DFT results

Within MACE-MPA-0 (machine-learned potential), CoPtNi in P3m1, No. 156 is found to have an elastic stiffness constant C44 of 87.90 GPa.